Computed values

[revPBE0] F5Hg2Rb (Immm, no. 71), neutral vacancy on the rubidium sublattice (V_Rb), 32-atom cell: calculated widest gap near the Fermi level = 2.914 eV, calculated gap between filled and empty levels = 0.279 eV, net spin moment of the cell = 1 μB, largest spin moment on one atom = 0.173 μB
[HSE06] C4HfMoZr2(11-20) surface (R3m, no. 160), 6.5 Å film: calculated band gap = 0.00 eV
[PBEsol] CaO6Ta2 (C2/m, no. 12), neutral vacancy on the calcium sublattice (V_Ca), 36-atom cell: net spin moment of the cell = 2 μB, largest spin moment on one atom = 0.182 μB
[OFR2] ScTi2Ru3 (P4/mmm): density of states within about 0.4 eV of the Fermi level = 0.404 states/eV per atom
[rVV10] BrH2Lu (R-3m, no. 166), nanosheet, 1 layer: cleavage energy = 0.32 J/m²
[r2SCAN] B2CrW(100) surface (I41md, no. 109), 4.5 Å film (remark: doubtful: it includes the strain energy of another functional's geometry): surface energy = 3.77 J/m²
[MACE-MPA-0 (machine-learned potential)] GaN8Sc5Y2 (C222, no. 21), neutral vacancy on the scandium sublattice (V_Sc) (site 1 of 4), 32-atom cell, from the pure elements: formation energy = 6.96 eV
[HSE06] YScCSe (R3m), (11-20) surface, 7.1 Å film: electron affinity = 2.44 eV
[PBEsol] HfSbTi2, (001)-oriented film, about 8 Å thick (on the ordered crystal's own axes), with Ta for the outermost Ti: calculated band gap = 0.00 eV
[r2SCAN] As10B23Hg2P10Sb5 (C2, no. 5), far pair (remark: doubtful: the reference from which the result counts may be unsound): interaction energy of the pair (negative for attraction) = -0.742 eV
[r2SCAN] Ti2WCu (P4/mmm), (110) surface, 8.9 Å film: work function = 4.52 eV
[r2SCAN] MgPt5Sn (P4/mmm), neutral Mg-on-Pt antisite (12-fold site), 28-atom cell, from the pure elements: formation energy = -1.19 eV